{"formula": "ZrWC2", "sg": "P-6m2", "case": "-2% (0001) biaxial strain", "xc": "DFT (PBEsol)", "εzz (z normal to the (0001) plane) [%]": 0.734}
{"formula": "Hg2AuBi", "sg": "F-43m", "xc": "r2SCAN meta-GGA", "average volume per atom [Å^3/atom]": 24.1}
{"formula": "Mg2Zn3O5", "sg": "I-4m2", "case": "+1.5% uniaxial strain along [001]", "xc": "rigid-ion Morse (force field)", "average volume per atom [Å^3/atom]": 11.9}
{"formula": "CoNiSi4", "sg": "P4/mmm", "case": "at 6 GPa", "xc": "DFT (PBEsol)", "remark": "without LO-TO splitting", "highest Γ-point phonon frequency [cm-1]": 455}
{"formula": "Ag2Li2Ta3NbO12", "sg": "R3", "case": "+0.8% (0001) biaxial strain", "xc": "DFT (PBEsol)", "total energy per atom referenced to zero strain [meV per atom]": 0.817, "avg. in-plane stress (+ = tension) [GPa]": 1.728}
{"formula": "BaSrIrO4", "sg": "I4mm", "xc": "MACE-MPA-0 (machine-learned potential)", "average volume per atom [Å^3/atom]": 15.1}
{"formula": "MoSeTe", "sg": "R3m", "case": "+1.2% (0001) biaxial strain", "xc": "PET-OMat-S+D3(BJ) (machine-learned potential)", "average volume per atom [Å^3/atom]": 22.0}
{"formula": "RuCo2NiSi8", "sg": "C2/m", "case": "-1% biaxial strain in the (010) plane", "xc": "DFT (PBE)", "distance from ruthenium to the furthest atom in its first coordination sphere [angstrom]": 2.449, "εzz (z normal to the (010) plane) [%]": 1.054}
{"formula": "Sn3Ge4Si3", "sg": "Cm", "xc": "optB88-vdW", "mean density of states in a window of roughly ±0.2 eV centred on EF [states/eV per atom]": 0.061}
{"formula": "Mn4NiO5", "sg": "Amm2", "xc": "PBE+U", "calculated band gap on the k-point mesh, which may exceed the true gap (0 if below 0.1 eV) [eV]": 0.00}
{"formula": "TaNbAs2", "sg": "Imm2", "case": "-0.5% biaxial strain in the (001) plane", "xc": "PET-OMat-S (machine-learned potential)", "average volume per atom [Å^3/atom]": 17.7}
{"formula": "ZrTiSi2", "sg": "Pmn2_1", "xc": "PET-OMat-S (machine-learned potential)", "average volume per atom [Å^3/atom]": 16.4}
{"formula": "Zn4S3Se", "sg": "Pm", "xc": "DFT (PBEsol)", "lowest q = 0 optical phonon frequency ν_opt (minus sign if imaginary) [cm-1]": 56.23, "mean electronic dielectric constant ε∞": 6.331, "orientationally averaged refractive index in the long-wavelength limit": 2.516}
{"formula": "TaSe2", "case": "2D form, -2% equibiaxial in-plane strain", "xc": "r2SCAN meta-GGA", "WF [eV]": 5.48}
{"formula": "fcc Pt", "experimental value": "bulk modulus 278.3 GPa (298 K, isothermal)", "xc": "DFT-LDA", "bulk elastic modulus [GPa]": 312}
{"formula": "BaSrHf2O6", "sg": "P4/mmm", "case": "at 5 GPa", "xc": "DFT-LDA", "calculated bandgap [eV]": 3.59}
{"formula": "Sr2RuSnO6", "sg": "I4/m", "case": "uniaxially strained by +1% along [001]", "xc": "vdW-DF-C09", "mean density of states in a window of roughly ±0.2 eV centred on EF [states/eV per atom]": 0.496, "degree of spin polarisation around EF [%]": -98.74, "maximum local spin moment [μ_B]": 1.318}
{"formula": "L12 ScAl3", "case": "+0.75% (001) biaxial strain", "xc": "DFT (PBE)", "average volume per atom [Å^3/atom]": 17.5}
{"formula": "ZrPtSSe3", "case": "sheet", "xc": "r2SCAN meta-GGA", "electron effective mass [m₀]": 0.52}
{"formula": "rutile HfO2", "experimental value": "HfO2 (phase not stated): band gap 5.6 eV", "xc": "HSE06@PBE", "calculated bandgap [eV]": 5.84}
{"formula": "MgGeO3", "sg": "C2/m", "case": "-3% biaxial strain in the (001) plane", "xc": "SevenNet-l3i5 (machine-learned potential)", "total energy per atom referenced to zero strain [meV per atom]": 6.668, "avg. in-plane stress (+ = tension) [GPa]": -4.057}
{"formula": "Y2TaNbO8", "sg": "P-4m2", "case": "-0.5% (100) biaxial strain", "xc": "HSE06@PBE", "calculated smallest direct gap [eV]": 4.320}
{"formula": "Fe3Al", "sg": "Fm-3m", "case": "at 5 GPa", "xc": "PET-OMat-S (machine-learned potential)", "remark": "without LO-TO splitting", "highest Γ-point phonon frequency [cm-1]": 375}
{"formula": "CoRhIr2Cu2", "sg": "Pmm2", "xc": "DFT (PBE)", "mean density of states in a window of roughly ±0.2 eV centred on EF [states/eV per atom]": 1.198, "degree of spin polarisation around EF [%]": 0.63, "maximum local spin moment [μ_B]": 1.573}
{"formula": "MgTiO3", "sg": "P4mm", "experimental value": "MgTiO3 (geikielite, rhombohedral, R-3): formation enthalpy -1573 kJ/mol (298 K)", "xc": "DFT-LDA", "E_form [eV per atom]": -3.11}
{"formula": "double perovskite Cs2AgInBr6", "sg": "Fm-3m", "case": "keeping the Cs2AgBiBr6 lattice", "xc": "DFT (PBEsol)", "elastic modulus C11 [GPa]": 10.59, "elastic modulus C12 [GPa]": 21.48, "elastic modulus C44 [GPa]": 8.18}
{"formula": "MoWS4", "case": "2D form, uniaxial strain of +4.5% in the sheet plane, transverse to the shortest primitive vector, no Poisson relaxation", "xc": "LAK", "hole eff. mass (directional harmonic avg.) [m₀]": 1.806}
{"formula": "InScN2", "sg": "P3m1", "xc": "r2SCAN meta-GGA", "bulk elastic modulus [GPa]": 136}
{"formula": "AsTe", "sg": "Fm-3m", "case": "uniaxially strained by +2.4% along [111]", "xc": "PBE+D3", "average volume per atom [Å^3/atom]": 26.1}
{"formula": "CaNaO2", "sg": "P4/mmm", "xc": "revPBE", "remark": "doubtful", "mean density of states in a window of roughly ±0.4 eV centred on EF [states/eV per atom]": 1.076}
{"formula": "TiRu3O8", "sg": "C2/m", "case": "uniaxially strained by -3% along [001]", "xc": "r²SCAN+rVV10", "mean density of states in a window of roughly ±0.4 eV centred on EF [states/eV per atom]": 0.628}
{"formula": "BaPbTi2O6", "sg": "Pmm2", "case": "+2% uniaxial strain along [001], other dimensions held", "xc": "r2SCAN meta-GGA", "calculated smallest direct gap [eV]": 2.628}